DFT (PBEsol) gives a neutral Zn-on-P antisite in SrCaZnPAs (Cmc21) (30-atom cell) a total spin moment per cell of 1 Bohr magnetons. hybrid DFT (HSE06) gives a (10-10) slab of hexagonal Hf1 N1 (No. 194) (5.4 Å thin film) (remark: doubtful: the average over energy may be far from the value at the Fermi level itself, and can even change the other way) a density of electronic states g(E) within roughly 0.2 eV on either side of the Fermi level of 0.283 states/eV per atom. DFT (PBEsol) predicts that the point defect Re_Ga in full-Heusler Co2MnGa (12.5% Re-doped) has a unit-cell parameter a of 5.661 angstrom, a mean dopant-site bond length (CN = 8) of 2.419 angstrom and a ΔV_atom/V_atom of 1.294 %. DFT (r2SCAN) predicts that monoclinic Al5 Cu1 Ni1 Ru3 (No. 6) (remark: doubtful) has a formation energy referenced to the P2/m phases of Ru3Ni2Al5 and Ru3Cu2Al5 of -3.140 meV per atom. DFT (r2SCAN) gives orthorhombic Ge3 La2 Rh4 Sc1 (No. 21) a unit-cell parameter a of 5.928 angstrom, a lattice parameter b of 5.930 angstrom and a lattice parameter c of 10.87 angstrom. DFT (PBEsol) gives the neutral point defect Cu_i in tetragonal Cd5 S1 Se4 (No. 82) (supercell size: 30 atoms, reference: pure elements) a defect formation energy of 1.77 eV. DFT (PBEsol) gives the neutral point defect V_Te (6-fold site) in a sheet of Bi2 S3 Sb2 Te3 (supercell size: 20 atoms, reference: pure elements) a defect formation energy of 1.22 eV. DFT-LDA gives a (110) film of Au1 Ga1 Zn2 (around 7 Å in thickness) a work function Φ of 4.72 eV. GAM gives the neutral point defect V_Se (site 1 of 3) in trigonal Hf2 S5 Se3 Ta2 (No. 156) (36-site supercell) (remark: doubtful: the cell's symmetry or starting geometry may have kept it from a lower structure) a density of electronic states g(E) within roughly 0.4 eV on either side of the Fermi level of 0.482 states/eV per atom. hybrid DFT (HSE06) predicts that the neutral point defect V_O (next to 1 Ir) in orthorhombic In2 Ir1 O6 (No. 58) (36-site supercell) (remark: doubtful: the run may have ended in a false, metastable or unconverged electronic or spin state) has a density of electronic states g(E) within roughly 0.4 eV on either side of the Fermi level of 0.208 states/eV per atom. r²SCAN+D3(BJ)-ATM predicts that a (0001) slab of hexagonal Mo1 Zn3 (No. 194) (6.6 Å thin film) has a surface energy of 2.04 J/m2. DFT (r2SCAN) predicts that the neutral point defect Zr_Nb in trigonal Al2 C2 Nb1 Zr3 (No. 156) (32-site supercell) has a density of electronic states g(E) within roughly 0.4 eV on either side of the Fermi level of 0.356 states/eV per atom. DFT (r2SCAN) predicts that the point defect S_P (site 5 of 6) in monoclinic As1 Ga4 P3 (No. 6) (1 out of 12) has a ΔE_sub of 0.71 eV. DFT (PBEsol) gives the point defect P_As in cubic As1 Br6 Fr2 Na1 (No. 225) (1 out of 4) a ΔE_sub of 0.73 eV. PET-OMat-S (machine-learned potential) predicts that a neutral Cu-on-Ni antisite (site 6 of 7) in CoNi14Cu (Amm2) (48-atom cell, from the pure elements) has a defect formation energy of 0.15 eV. MACE-MPA-0 (machine-learned potential) gives a neutral Mn vacancy (site 1 of 2) in Mn2Fe9Co5 (P4/mmm) (32-atom cell, from the pure elements) a defect formation energy of 1.49 eV. BEEF-vdW gives tetragonal In2 Nb1 O8 V1 (No. 82) a hole eff. mass (directional harmonic avg.) of 2.214 mₑ and an ω_max(Γ) of the simulation cell of 774.0 cm-1. DFT (r2SCAN) gives the neutral point defect Zn_Mg (next to 2 Ba, 9 Mg and 1 Zn) in triclinic Ba1 Mg11 Zn1 (No. 2) (26-site supercell) a density of electronic states g(E) within roughly 0.4 eV on either side of the Fermi level of 0.424 states/eV per atom. hybrid DFT (HSE06) predicts that tetragonal Al3 Co2 Zn1 (No. 123) has a density of electronic states g(E) within roughly 0.2 eV on either side of the Fermi level of 0.196 states/eV per atom, a spin polarisation near the Fermi level of 6.17 % and a largest on-site spin moment of 1.015 Bohr magnetons. Experimentally, Al4 Ca1 (phase not stated) has a density of 2.33 g/cm³ (X-ray density). DFT (PBEsol) predicts that orthorhombic Al4 Ca1 (No. 69) has a unit-cell parameter a of 6.074 angstrom, a lattice parameter b of 6.078 angstrom, a lattice parameter c of 11.21 angstrom, a crystallographic density Dx of 2.375 g cm⁻³, a mean nearest-neighbour (NN) spacing of 2.727 angstrom and an average distance from Al to its 4 nearest neighbors of 2.628 angstrom. hybrid DFT (HSE06) gives a (010) slab of monoclinic Hg3 Se2 Te1 (No. 9) (6.7 Å thin film) (remark: doubtful: it includes the strain energy of another functional's geometry) a surface energy of 0.15 J/m2. DFT (PBEsol) predicts that the (010) surface of Pb2Cd2S3Te (Cm) (10.2 Å film) has a valence band maximum below the vacuum level of 4.88 eV. DFT (PBEsol) gives the neutral point defect V_Ta (8-fold site) in tetragonal Ru5 Ta4 Zn1 (No. 123) (supercell size: 40 atoms, reference: pure elements) a defect formation energy of 0.95 eV. r²SCAN+SOC predicts that a (110) slab of cubic Au2 Ga1 Zr1 (No. 225) (7.0 Å thin film) has a surface energy of 1.22 J/m2.